Compound  System  Theory  Remark  Result
the aqueous oxidation of the Si-Si bond of SiH(OSiH3)(SiH3)-SiH3 (a cluster model of silicon's native oxide) by H2SO5  3 further explicit waters, etchant at 1 mol/L, its parts already together, multistep oxidation  LC-ωPBE-D3(BJ)/SMD//B3LYP-D4  this method missed its lab check  Δ‡G at 25 °C (greatest increase from the reactants or any preceding local minimum) 121.6 kJ mol⁻¹; log10 k (Eyring, per bond, k in s⁻¹, 25 °C, 1 M preassociated etchant) -8.5
aqueous Si-C hydrolysis of low-k OSG (cluster model Si(OH)3-CH3)  4 additional explicit water molecules, pure water, direct pathway without an adduct  ωB97M-V/C-PCM//B3LYP-D4  this method missed its lab check  Δ‡G at 25 °C (greatest increase from the reactants or any preceding local minimum) 213.4 kJ mol⁻¹; log10(k_Eyring/s⁻¹) per bond at 25 °C in pure water -24.6
oxidation by H2O2(aq) combined with H3O⁺ of the indium-arsenic bond in the In(OH)2(H2O)-AsH2 cluster used to model InAs  3 further explicit waters, etchant at 1 mol/L, its parts already together, a second alternative to the lowest path found, multistep oxidation  ωB97M-V/C-PCM//B3LYP-D4  this method missed its lab check; probably too high, as this functional overestimates saddles with a long O-O bond; the metal has fewer neighbors than in many solids, so may react far more easily than its film; the metal may hold too few waters; ωB97M-V's barriers on metals are below measured ones  Δ‡G at 25 °C (greatest increase from the reactants or any preceding local minimum) 121.1 kJ mol⁻¹
aqueous cleavage of the Si-N bond of Si(OPO(OH)2)(OH)2-NHSiH3 (a cluster model of nitride in phosphoric acid) by OH⁻ with N(CH3)4⁺  associative alternative to the most favorable pathway found, 1 M etchant as a preformed complex, 3 added explicit waters  ωB97M-V/SMD//B3LYP-D4  this method missed its lab check; ωB97M-V's Si-N barriers are far below those from measured etch rates  Δ‡G at 25 °C (greatest increase from the reactants or any preceding local minimum) 60.7 kJ mol⁻¹
Si-N bond breaking by 2 HF (aqueous, Si3N4 cluster model Si(NHSiH3)(OH)2-NHSiH3)  microsolvated by 3 additional H2O, c(preassociated etchant) = 1 mol/L, associative path  ωB97M-V/C-PCM//B3LYP-D4  this method missed its lab check; ωB97M-V's Si-N barriers are far below those from measured etch rates  Δ‡G at 25 °C (greatest increase from the reactants or any preceding local minimum) 43.8 kJ mol⁻¹; log10 k (Eyring, per bond, k in s⁻¹, 25 °C, 1 M preassociated etchant) 5.1
breaking of the Si–O bond by an aqueous H2F3⁻ ion in a Si(NH2)2(OH)-OSiH3 cluster representing silicon oxynitride  explicit solvation by 3 further H2O, 1 mol dm⁻³ etchant, by an associative mechanism  r²SCAN-D4/SMD//B3LYP-D4  this method missed its lab check; probably overstates the barrier, as another protonated group would leave first  Δ‡G at 25 °C (greatest increase from the reactants or any preceding local minimum) 88.1 kJ mol⁻¹; log10 k (Eyring, per bond, k in s⁻¹, 25 °C, 1 M etchant) -2.6
Ge–Si bond cleavage in GeH(SiH3)2-SiH3 (a cluster model of SiGe) by NH2O⁻ in aqueous solution  3 additional explicit water molecules, 1 M etchant, direct pathway without adduct formation  ωB97M-V/C-PCM//B3LYP-D4  this method missed its lab check; ωB97M-V's barriers for Ge and SiGe are far above those from measured etch rates  Δ‡G at 25 °C (greatest increase from the reactants or any preceding local minimum) 124.1 kJ mol⁻¹; log10 k (Eyring, per bond, k in s⁻¹, 25 °C, 1 M etchant) -9.0
the aqueous cleavage of the Si-Ge bond of Si(GeH3)(SiH3)(OH)-GeH3 (a cluster model of SiGe) by HF  3 further explicit waters, etchant at 1 mol/L, associative path  LC-ωPBE-D3(BJ)/SMD//B3LYP-D4  this method missed its lab check; ωB97M-V's barriers for Ge and SiGe are far above those from measured etch rates  Δ‡G at 25 °C (greatest increase from the reactants or any preceding local minimum) 92.5 kJ mol⁻¹; log10 k (Eyring, per bond, k in s⁻¹, 25 °C, 1 M etchant) -3.4
Si-Si bond oxidation by H2O2 in water (silicon cluster model SiH(SiH3)2-SiH3)  1 further explicit water, etchant at 1 mol/L, multistep oxidation  r²SCAN-D4/SMD//B3LYP-D4  this method missed its lab check  Δ‡G at 25 °C (greatest increase from the reactants or any preceding local minimum) 136.5 kJ mol⁻¹; log10 k (Eyring, per bond, k in s⁻¹, 25 °C, 1 M etchant) -11.1
aqueous cleavage of the Si-O bond of Si(OH)2-O in the ring Si(OH)2O(SiH2O)2 (a cluster model of strained SiO2) by two HF  microsolvated by 3 additional H2O, c(preassociated etchant) = 1 mol/L, associative path  ωB97M-V/C-PCM//B3LYP-D4  this method missed its lab check  Δ‡G at 25 °C (greatest increase from the reactants or any preceding local minimum) 65.6 kJ mol⁻¹; log10 k (Eyring, per bond, k in s⁻¹, 25 °C, 1 M preassociated etchant) 1.3
the aqueous cleavage of the Si-O bond of Si(CH2OH)(OH)2-OSiH3 (a cluster model of a low-k film or a silane's monolayer) by water  3 further explicit waters, in pure water, associative path  PBE0-D3(BJ)/SMD//B3LYP-D4  this method missed its lab check  Δ‡G at 25 °C (greatest increase from the reactants or any preceding local minimum) 73.6 kJ mol⁻¹; log10(k_Eyring/s⁻¹) per bond at 25 °C in pure water -0.1
breaking of the Si-Si bond in SiH2(NH2)-SiH3 by HF in water (silicon-rich nitride modelled as a cluster)  with 3 extra explicit water molecules and 1 M etchant, via an associative route other than the lowest route identified  LC-ωPBE-D3(BJ)/SMD//B3LYP-D4  this method missed its lab check; rough, as a constrained structure stands in for a saddle  Δ‡G at 25 °C (greatest increase from the reactants or any preceding local minimum) 122.7 kJ mol⁻¹
rupture of the Mo–N linkage of MoO2(OH)-NHMoO2OH, a molecular model of the oxidised molybdenum nitride surface, by the F⁻ anion in aqueous medium  microsolvated by 3 extra waters, 1 mol/L etchant, metal binds the entering ligand first  ωB97M-V/C-PCM//B3LYP-D4  this method missed its lab check; the metal has fewer neighbors than in many solids, so may react far more easily than its film; the metal may hold too few waters; ωB97M-V's barriers on metals are below measured ones; forms with a further bridge, which can be much lower, were left out  Δ‡G at 25 °C (greatest increase from the reactants or any preceding local minimum) 34.7 kJ mol⁻¹; log10 k (Eyring, per bond, k in s⁻¹, 25 °C, 1 M etchant) 6.7
Ga–N bond cleavage in GaF2(H2O)-NHGa(OH)2(H2O) (a cluster model of GaN) by OH⁻ in aqueous solution  1 M etchant, +3 explicit H2O, hydrolytic cleavage  PBE0-D3(BJ)/SMD//B3LYP-D4  this method missed its lab check; the metal has fewer neighbors than in many solids, so may react far more easily than its film; the metal may hold too few waters; ωB97M-V's barriers on metals are below measured ones; forms with a further bridge, which can be much lower, were left out  Δ‡G at 25 °C (greatest increase from the reactants or any preceding local minimum) 49.7 kJ mol⁻¹; log10 k (Eyring, per bond, k in s⁻¹, 25 °C, 1 M etchant) 4.1
Mo–O bond cleavage in MoO2(OH)-OMoO2OH (a cluster model of MoO3) by H2PO4⁻ in aqueous solution  microsolvated by 3 extra waters, 1 mol/L etchant, metal binds the entering ligand first  ωB97M-V/SMD//B3LYP-D4  this method missed its lab check; the metal has fewer neighbors than in many solids, so may react far more easily than its film; the metal may hold too few waters; ωB97M-V's barriers on metals are below measured ones; forms with a further bridge, which can be much lower, were left out  Δ‡G at 25 °C (greatest increase from the reactants or any preceding local minimum) 31.7 kJ mol⁻¹; log10 k (Eyring, per bond, k in s⁻¹, 25 °C, 1 M etchant) 7.2
water-induced Al–P bond scission in aqueous Al(OH)2(H2O)-PH2 (a molecular model of AlP)  model with 3 extra explicit waters, bond hydrolysis in pure water  DLPNO-CCSD(T)/CBS//B3LYP-D4 plus ωB97M-V/SMD solvation  this method missed its lab check; the metal has fewer neighbors than in many solids, so may react far more easily than its film; the metal may hold too few waters; ωB97M-V's barriers on metals are below measured ones  Δ‡G at 25 °C (greatest increase from the reactants or any preceding local minimum) 51.4 kJ mol⁻¹; log10(k_Eyring/s⁻¹) per bond at 25 °C in pure water 3.8
aqueous reaction Si(NH2)(OH)2-N(SiH3)2 + F⁻ + NH4⁺ (Si–N cleavage, silicon nitride cluster model)  associative alternative to the most favorable pathway found, 1 M etchant as a preformed complex, 3 added explicit waters  ωB97M-V/SMD//B3LYP-D4  this method missed its lab check; ωB97M-V's Si-N barriers are far below those from measured etch rates  Δ‡G at 25 °C (greatest increase from the reactants or any preceding local minimum) 60.8 kJ mol⁻¹
Si–Si oxidation by ClO⁻(aq) in silicon modeled as the SiH2F-SiH3 cluster  3 additional explicit water molecules, 1 M etchant, stepwise oxidation, alternative to the lowest pathway found  PBE0-D3(BJ)/SMD//B3LYP-D4  this method missed its lab check; only the oxidant's O transfer was searched, and its Cl transfer may be much faster  Δ‡G at 25 °C (greatest increase from the reactants or any preceding local minimum) 45.3 kJ mol⁻¹
the aqueous cleavage of the Si-H bond of Si(SiH3)(OH)2-H (a cluster model of silicon) by NH2O⁻  3 further explicit waters, etchant at 1 mol/L, associative path  DLPNO-CCSD(T)/CBS//B3LYP-D4 plus ωB97M-V/SMD solvation  this method missed its lab check; a lower path may exist  Δ‡G at 25 °C (greatest increase from the reactants or any preceding local minimum) 76.4 kJ mol⁻¹; log10 k (Eyring, per bond, k in s⁻¹, 25 °C, 1 M etchant) -0.6
the aqueous oxidation of the Si-Si bond of Si(OH)3-Si(SiH3)(GeH3)2 (a cluster model of SiGe) by peracetic acid  3 further explicit waters, etchant at 1 mol/L, multistep oxidation  ωB97M-V/SMD//B3LYP-D4  this method missed its lab check  Δ‡G at 25 °C (greatest increase from the reactants or any preceding local minimum) 70.6 kJ mol⁻¹; log10 k (Eyring, per bond, k in s⁻¹, 25 °C, 1 M etchant) 0.4; log_10 of the second-order transition-state theory rate constant per bond in M⁻¹ s⁻¹ (25 °C, dilute limit) 0.4
the aqueous cleavage of the Si-O bond of Si(OH)3-OGa(OH)2(H2O) (a cluster model of a silicate of Ga) by HF2⁻  3 further explicit waters, etchant at 1 mol/L, a second alternative to the lowest path found, associative path  ωB97M-V/SMD//B3LYP-D4  this method missed its lab check; the metal has fewer neighbors than in many solids, so may react far more easily than its film; the metal may hold too few waters; forms with a further bridge, which can be much lower, were left out  Δ‡G at 25 °C (greatest increase from the reactants or any preceding local minimum) 49.8 kJ mol⁻¹
reaction of H2SO4 with WO2(OH)–OWO2OH (model compound for WO3) that cleaves the W–O linkage in aqueous solution  via initial addition of the incoming ligand to the metal, 1 M etchant as a preformed complex, 3 added explicit waters  r²SCAN-D4/SMD//B3LYP-D4  this method missed its lab check; the metal has fewer neighbors than in many solids, so may react far more easily than its film; the metal may hold too few waters; ωB97M-V's barriers on metals are below measured ones; forms with a further bridge, which can be much lower, were left out  Δ‡G at 25 °C (greatest increase from the reactants or any preceding local minimum) 38.7 kJ mol⁻¹; log10 k (Eyring, per bond, k in s⁻¹, 25 °C, 1 M preassociated etchant) 6.0
Ge–O bond cleavage in Ge(OH)F2-OSiH3 (a cluster model of SiGe oxide) by aqueous HF2⁻  with 3 extra explicit water molecules and 1 M etchant, via an associative route other than the lowest route identified  r²SCAN-D4/SMD//B3LYP-D4  this method missed its lab check; rough, as a constrained structure stands in for a saddle  Δ‡G at 25 °C (greatest increase from the reactants or any preceding local minimum) 41.8 kJ mol⁻¹
the aqueous cleavage of the Ga-N bond of Ga(NH2)2(NH3)-NHGa(NH2)2(NH3) (a cluster model of GaN) by HF with H3O⁺  3 further explicit waters, etchant at 1 mol/L, its parts already together, a path on which the metal first binds the new group  LC-ωPBE-D3(BJ)/SMD//B3LYP-D4  this method missed its lab check; the metal has fewer neighbors than in many solids, so may react far more easily than its film; the metal may hold too few waters; ωB97M-V's barriers on metals are below measured ones; forms with a further bridge, which can be much lower, were left out  Δ‡G at 25 °C (greatest increase from the reactants or any preceding local minimum) 68.2 kJ mol⁻¹; log10 k (Eyring, per bond, k in s⁻¹, 25 °C, 1 M preassociated etchant) 0.8
breaking of the Si-O bond in a cluster model of SiO2, Si(OH)2F-OSiH3, by H3PO4 with H3O⁺ participation in the aqueous phase  microsolvated by 3 additional H2O, c(preassociated etchant) = 1 mol/L, associative path  ωB97M-V/SMD//B3LYP-D4  this method missed its lab check  Δ‡G at 25 °C (greatest increase from the reactants or any preceding local minimum) 73.3 kJ mol⁻¹; log10 k (Eyring, per bond, k in s⁻¹, 25 °C, 1 M preassociated etchant) -0.1
SiCN etching in water (cluster Si(CH2SiH3)(OH)2-NHSiH3, Si-N bond broken by 2 HF)  microsolvated by 3 additional H2O, c(preassociated etchant) = 1 mol/L, associative path  ωB97M-V/C-PCM//B3LYP-D4  this method missed its lab check; ωB97M-V's Si-N barriers are far below those from measured etch rates  Δ‡G at 25 °C (greatest increase from the reactants or any preceding local minimum) 44.6 kJ mol⁻¹; log10 k (Eyring, per bond, k in s⁻¹, 25 °C, 1 M preassociated etchant) 5.0
splitting of the silicon model compound SiH(SiH3)2-SiH3 at the Si-Si bond by the F⁻ anion in water  no further explicit waters, etchant at 1 mol/L, associative path  LC-ωPBE-D3(BJ)/SMD//B3LYP-D4  this method missed its lab check; rough, as its top isn't a saddle; with so few waters the barrier may be far off  Δ‡G at 25 °C (greatest increase from the reactants or any preceding local minimum) 77.5 kJ mol⁻¹; log10 k (Eyring, per bond, k in s⁻¹, 25 °C, 1 M etchant) -0.8
Si–Ge bond cleavage in SiH(GeH3)(OH)-GeH3 (a cluster model of SiGe) by NH2O⁻ in aqueous solution  explicit solvation by 3 further H2O, 1 mol dm⁻³ etchant, by an associative mechanism  PBE0-D3(BJ)/SMD//B3LYP-D4  this method missed its lab check; ωB97M-V's barriers for Ge and SiGe are far above those from measured etch rates  Δ‡G at 25 °C (greatest increase from the reactants or any preceding local minimum) 42.8 kJ mol⁻¹; log10 k (Eyring, per bond, k in s⁻¹, 25 °C, 1 M etchant) 5.3
aqueous etching reaction in which HF acts with ethanoic acid to split the Si–N bond of SiF3-N(SiH3)2 (a model cluster for Si3N4)  microsolvated by 3 additional H2O, c(preassociated etchant) = 1 mol/L, associative path  ωB97M-V/SMD//B3LYP-D4  this method missed its lab check; another of the molecules may react from a side branch more easily; ωB97M-V's Si-N barriers are far below those from measured etch rates  Δ‡G at 25 °C (greatest increase from the reactants or any preceding local minimum) 30.5 kJ mol⁻¹; log10 k (Eyring, per bond, k in s⁻¹, 25 °C, 1 M preassociated etchant) 7.5
the aqueous cleavage of the Si-O bond of Si(OH)3-OSO2OH (a cluster model of SiO2 in sulfuric acid) by H3PO4 with H3O⁺  3 further explicit waters, etchant at 1 mol/L, its parts already together, associative path  ωB97M-V/C-PCM//B3LYP-D4  this method missed its lab check  Δ‡G at 25 °C (greatest increase from the reactants or any preceding local minimum) 44.4 kJ mol⁻¹; log10 k (Eyring, per bond, k in s⁻¹, 25 °C, 1 M preassociated etchant) 5.0
reaction of HBr with Al(OH)2(H2O)–OAl(OH)2(H2O) (model compound for Al2O3) that cleaves the Al–O linkage in aqueous solution  explicit solvation by 3 further H2O, 1 mol/L etchant with its constituents already together, a pathway other than the lowest identified, initiated by coordination of the new group to the metal  r²SCAN-D4/SMD//B3LYP-D4  this method missed its lab check; the vibrations don't confirm a saddle; the metal has fewer neighbors than in many solids, so may react far more easily than its film; the metal may hold too few waters; ωB97M-V's barriers on metals are below measured ones; forms with a further bridge, which can be much lower, were left out  Δ‡G at 25 °C (greatest increase from the reactants or any preceding local minimum) 61.8 kJ mol⁻¹
wet-etch step in which aqueous H2O2 breaks the In-O bond of the In2O3 cluster model InCl2(H2O)-OIn(OH)2(H2O) while keeping its own O-O bond  microsolvated by 3 additional H2O, etchant at 1 M, associative route (new group binds the metal first), not the lowest identified  ωB97M-V/SMD//B3LYP-D4  this method missed its lab check; the metal has fewer neighbors than in many solids, so may react far more easily than its film; the metal may hold too few waters; ωB97M-V's barriers on metals are below measured ones; forms with a further bridge, which can be much lower, were left out  Δ‡G at 25 °C (greatest increase from the reactants or any preceding local minimum) 41.0 kJ mol⁻¹